DFT results

rhombohedral MoNiSi$_4$ [R-3m], at 2.5 GPa by DFT-PBE -> volume per atom 15 Å3/atom
YAl3N4 [Pm-3m] by DFT-PBEsol -> effective mass of electrons 0.33 mₑ
rocksalt LaP by DFT-PBE -> bulk modulus 71 GPa [experiment: bulk modulus = 67 GPa]
ordered GaSe$_{0.5}$S$_{0.5}$, freestanding sheet, +2% uniaxial strain along the shortest lattice vector, other dimensions fixed by PET-OMat-S (machine-learned potential) -> elastic strain energy 2.493 meV atom⁻¹, in-plane uniaxial stress (+ tensile, − compressive) 1.331 N/m
tetragonal NaBiHf$_2$O$_6$ [P4/mmm], at 20 GPa by PBE0@PBE -> theoretical band gap E$_g$ 4.5 eV
rhombohedral MoCoSi$_4$ [R-3m] by DFT-PBEsol -> volume per atom 14 Å3/atom
rocksalt LaTe by PBE+D3 -> density of states N(E) averaged over approximately E$_F$ ± 0.2 eV 0.701 states/eV per atom, Fermi velocity averaged over the Fermi surface 6.359 10⁵ m/s, orientationally averaged unscreened plasma frequency 4.904 eV, direction-averaged ρλ 13.89 10⁻¹⁶ Ω m²
TaMoCSi [R3m] by DFT (r2SCAN) -> density ρ 9.707 g/cm3, mean nearest-neighbour distance 2.275 angstrom, cell parameter a 3.106 angstrom, cell length c 19.47 angstrom, mean distance d$_{avg}$ of the 3 nearest atoms from the Ta site 2.167 angstrom
cubic SrTiO$_3$, biaxially strained by -3.6% in the (110) plane by DFT-PBE -> lowest optical-branch frequency at the BZ center (negative for an imaginary mode) -147.8 1/cm, mean electronic dielectric constant ε$_∞$ 6.299 [experiment: unstrained SrTiO3 (Pm-3m): electronic permittivity = 6.1 (refractive index squared)]
rhombohedral ordered MgSn$_{0.5}$Si$_{0.5}$O$_3$ [R3] by rigid-ion Morse (force field) -> Hill-averaged shear modulus G$_H$ 74.28 GPa, Hill Young's modulus E$_H$ 193.5 GPa, second-order elastic constant C$_{11}$ 328.5 GPa, second-order elastic constant C$_{12}$ 140.4 GPa, second-order elastic constant C$_{13}$ 76.66 GPa, second-order elastic constant C$_{33}$ 252.6 GPa
BaCaF2Cl2 [R-3m], at 2 GPa by DFT-PBE -> theoretical min. direct gap 3.224 eV
triclinic ordered In$_{0.5}$Ga$_{0.25}$Al$_{0.25}$N [P1], P1 ordering, 56% unlike pairs by DFT-PBEsol -> theoretical band gap E$_g$ 0.5 eV
α-CsPbBr$_3$, uniaxial strain ε = -3% along [110] by PET-OMAD-S (machine-learned potential) -> elastic strain energy 1.244 meV atom⁻¹, σ$_{uniaxial}$ (tensile > 0) -0.361 GPa
Na3H6TaO7 [R3], +2.4% biaxial strain in the (0001) plane by DFT (LDA) -> theoretical band gap E$_g$ 4.0 eV
monoclinic Ga$_2$AlBN$_4$ [Cm] by DFT-PBE (remark: doubtful: it includes the strain energy of another functional's geometry) -> heat of formation -0.6 eV atom⁻¹
PbSi5N8 [R-3m] by GFN1-xTB (tight binding) -> effective mass of electrons 0.29 mₑ
L12 TaIr$_3$ by DFT-PBE -> lowest optical-branch frequency at the BZ center (negative for an imaginary mode) 122.2 1/cm
Sr2ScTaO6 [R-3] by DFT-PBEsol (remark: doubtful) -> directionally averaged hole effective mass (harmonic mean) 3.766 mₑ
tetragonal Ba$_2$TiPbO$_6$ [P4/mmm] by DFT (LDA) -> DOS at the Fermi level 0.026 states/eV per atom
CrAsSe4, sheet, -3% biaxial strain in its plane by DFT (LDA) -> net magnetic moment μ 0.3 Bohr magnetons per atom
monoclinic NiAl$_2$In [P2/m], biaxially strained by -2.4% in the (001) plane by DFT-PBE -> volume per atom 16 Å3/atom
orthorhombic ordered ZrSe$_{0.5}$S$_{0.5}$ [Imm2] by DFT-PBEsol -> heat of formation -1.6 eV atom⁻¹
WMoN2 [P3m1], at 4 GPa by DFT (r2SCAN) -> density of states N(E) averaged over approximately E$_F$ ± 0.2 eV 0.306 states/eV per atom
rhombohedral TaNbCN [R3m] by WC (remark: doubtful: it includes the strain energy of another functional's geometry) -> heat of formation -0.9 eV atom⁻¹